Simulation summary

With r2SCAN+rVV10, we obtain for the reaction O-H* + HfCp(OMe)3 → O-Hf(OMe)3* + CpH (HfCp(OMe)3 = (cyclopentadienyl)trimethoxohafnium) on a-TiO<sub>2</sub> slab with 4.1 surface OH per nm² (1.46 nm² cell) (remark: not checked against measurements; one patch of a glass that a learned potential made) a reaction energy from the separated reactants to the adsorbed products of -1.74 eV, an energy of the separated products relative to the separated reactants of -1.28 eV and a gaseous product desorption energy of 0.45 eV.